DFT results

SiO<sub>2</sub>(101) surface (α-cristobalite) bearing 4.9 OH/nm² as single silanols, reaction O-Ni(C5H5)* + H2O + H2O → O-Ni(OH)* + CpH + H2O (co-reactant's ligand exchange; following O-H* + NiCp2 → O-Ni(C5H5)* + CpH; the grafted Ni is bonded to one O of the surface), 1.63 nm² supercell by r2SCAN+rVV10 -> Ni-O bond length of the newly formed bond in the product 1.81 Å